{"compound": "LaIn3", "space_group": "Pm-3m", "method": "vdW-DF2", "formation energy [eV/atom]": -0.39, "measured": "formation enthalpy = -209 kJ/mol, or -0.542 eV/atom (AuCu3 type, 298 K, calorimetry)"}
{"compound": "karrooite (magnesium dititanate)", "space_group": "Cmcm", "method": "revPBE", "formation energy [eV/atom]": -2.85, "measured": "formation enthalpy = -2509.3 kJ/mol (298 K, solution calorimetry)"}
{"compound": "BaTi5O11", "space_group": "P21/c", "method": "r²SCAN+D4", "formation energy [eV/atom]": -3.42}
{"compound": "β-Ti3Au", "method": "r2SCAN", "formation energy [eV/atom]": -0.39}